First-principles data

PBEsol predicts that Ga<sub>2</sub>AlPAs<sub>2</sub> (P3m1, No. 156) has a hole effective mass (harmonic mean over directions) of 0.145 m0, a G<sub>VRH</sub> of 44.57 GPa, a Young's modulus (Voigt–Reuss–Hill average) of 111.7 GPa, an elastic constant C<sub>11</sub> of 143.8 GPa and an elastic constant C<sub>12</sub> of 46.57 GPa.